Calculated properties

Calculations on Ba4BiAsO8 (Cmmm) (+1.5% uniaxial strain along [100]) with MACE-MPA-0 (machine-learned potential) yield an atomic volume of 18 Å3/atom.
Calculations on Ba2CaH6 (barium calcium hydride) (P-3m1, No. 164) with DFT (PBEsol) yield a heat of formation of -0.5 eV per atom.